Calculated properties

surface-bound CH3CH(CH3)NCHCH3 on aluminum-terminated Ni2Al3(10-11) by r²SCAN+rVV10//rev-vdW-DF2 (remark: the same calculation in rev-vdW-DF2 missed its lab check on binding energies) → adsorption Gibbs free energy ΔG_ads(T, p) at T = 200 °C and p = 10 Pa, harmonic approximation -0.90 eV, adsorption Gibbs free energy ΔG_ads(T, p) at T = 300 °C and p = 10 Pa, harmonic approximation -0.61 eV, adsorption Gibbs free energy ΔG_ads(T, p) at T = 400 °C and p = 10 Pa, harmonic approximation -0.32 eV
(CH3)3CNH2 adsorbed on Hf/N-terminated HfN(100) by r²SCAN+rVV10//rev-vdW-DF2 (remark: the same calculation in rev-vdW-DF2 missed its lab check on binding energies) → adsorption Gibbs free energy ΔG_ads(T, p) at T = 200 °C and p = 10 Pa, harmonic approximation -0.16 eV, adsorption Gibbs free energy ΔG_ads(T, p) at T = 300 °C and p = 10 Pa, harmonic approximation 0.10 eV, adsorption Gibbs free energy ΔG_ads(T, p) at T = 400 °C and p = 10 Pa, harmonic approximation 0.35 eV
CH3CH2CH3 adsorbate on Al/Cu-terminated θ-phase CuAl2(101) by r²SCAN+rVV10//rev-vdW-DF2 (remark: the same calculation in rev-vdW-DF2 missed its lab check on binding energies) → adsorption Gibbs free energy ΔG_ads(T, p) at T = 200 °C and p = 10 Pa, harmonic approximation 0.78 eV, adsorption Gibbs free energy ΔG_ads(T, p) at T = 300 °C and p = 10 Pa, harmonic approximation 0.99 eV, adsorption Gibbs free energy ΔG_ads(T, p) at T = 400 °C and p = 10 Pa, harmonic approximation 1.19 eV
CH3C(CH2)CH3/D0_23-ZrAl3(110) (Al-terminated) by rev-vdW-DF2 (remark: this method missed its lab check on binding energies) → adsorption Gibbs free energy ΔG_ads(T, p) at T = 200 °C and p = 10 Pa, harmonic approximation 0.42 eV, adsorption Gibbs free energy ΔG_ads(T, p) at T = 300 °C and p = 10 Pa, harmonic approximation 0.69 eV, adsorption Gibbs free energy ΔG_ads(T, p) at T = 400 °C and p = 10 Pa, harmonic approximation 0.95 eV
surface-bound MoO2Br2 on silicon-terminated Mo5Si3(110) by r²SCAN+rVV10//rev-vdW-DF2 (remark: the same calculation in rev-vdW-DF2 missed its lab check on binding energies) → adsorption Gibbs free energy ΔG_ads(T, p) at T = 200 °C and p = 10 Pa, harmonic approximation -1.81 eV, adsorption Gibbs free energy ΔG_ads(T, p) at T = 300 °C and p = 10 Pa, harmonic approximation -1.50 eV, adsorption Gibbs free energy ΔG_ads(T, p) at T = 400 °C and p = 10 Pa, harmonic approximation -1.20 eV
AlHCl2 adsorbed on Al/Ru-terminated RuAl(110) by r²SCAN+rVV10//rev-vdW-DF2 (remark: the same calculation in rev-vdW-DF2 missed its lab check on binding energies; some starts fell apart, so it may be short-lived; the slab's lower magnetic state isn't used) → adsorption Gibbs free energy ΔG_ads(T, p) at T = 200 °C and p = 10 Pa, harmonic approximation -2.04 eV, adsorption Gibbs free energy ΔG_ads(T, p) at T = 300 °C and p = 10 Pa, harmonic approximation -1.79 eV, adsorption Gibbs free energy ΔG_ads(T, p) at T = 400 °C and p = 10 Pa, harmonic approximation -1.54 eV
HI(ads) on Ti5Si3(0001) with Si/Ti termination by rev-vdW-DF2 (remark: this method missed its lab check on binding energies; the program warned about an electronic state; some starts fell apart, so it may be short-lived) → adsorption Gibbs free energy ΔG_ads(T, p) at T = 200 °C and p = 10 Pa, harmonic approximation 0.22 eV, adsorption Gibbs free energy ΔG_ads(T, p) at T = 300 °C and p = 10 Pa, harmonic approximation 0.44 eV, adsorption Gibbs free energy ΔG_ads(T, p) at T = 400 °C and p = 10 Pa, harmonic approximation 0.66 eV
CH2CNH adsorbed on Pt(111) by optB88-vdW//rev-vdW-DF2 (remark: the same calculation in rev-vdW-DF2 missed its lab check on binding energies) → adsorption Gibbs free energy ΔG_ads(T, p) at T = 200 °C and p = 10 Pa, harmonic approximation -0.45 eV, adsorption Gibbs free energy ΔG_ads(T, p) at T = 300 °C and p = 10 Pa, harmonic approximation -0.16 eV, adsorption Gibbs free energy ΔG_ads(T, p) at T = 400 °C and p = 10 Pa, harmonic approximation 0.13 eV